DFT results

Q: What does DFT-PBE give for Hf1 O6 Pb2 Ti1 (P4mm)?
A: The formation energy is -2.46 eV/atom.

Task: estimate the revPBE result for Hf2ZrTiO8 (P-42m).
Answer: formation energy -3.22 eV/atom

Task: estimate the DFT-PBE result for SnC2SiO8 (Immm) (remark: doubtful: it includes the strain energy of another functional's geometry).
Answer: formation energy -0.78 eV/atom

Q: What does DFT (LDA) give for Ge1 O4 Si1 (P2_1) (remark: doubtful: it includes the strain energy of another functional's geometry)?
A: The formation energy is -2.42 eV/atom.

Task: estimate the DFT-PBE result for Al2 As1 P1 (P3m1).
Answer: formation energy -0.55 eV/atom

Q: What does DFT-r2SCAN give for F4 Mg1 Pb1 (Pmn2_1) (remark: doubtful: it includes the strain energy of another functional's geometry)?
A: The formation energy is -3.06 eV/atom.

Q: What does PBE+U give for Bi2 Fe2 O7 Rb2 (P-3m1)?
A: The formation energy is -1.72 eV/atom.

Q: What does optB88-vdW give for Pd1 Se2 (Pbca) (remark: doubtful: the cell's symmetry or starting geometry may have kept it from a lower structure)?
A: The formation energy is -0.22 eV/atom.

Task: estimate the DFT-PBEsol result for Ir1 Mo1 Ni5 W1 (Amm2).
Answer: formation energy -0.13 eV/atom

Q: What does PBE+U give for Ba2 Mn1 Nb1 O6 (I4/mmm)?
A: The formation energy is -3.00 eV/atom.

Task: estimate the DFT (LDA) result for a nanosheet of Bi2 Ge1 Se2 Te2.
Answer: formation energy -0.15 eV/atom

Q: What does DFT-PBE give for Cr1 Mo1 O6 (Pm) (remark: doubtful: it includes the strain energy of another functional's geometry)?
A: The formation energy is -1.71 eV/atom.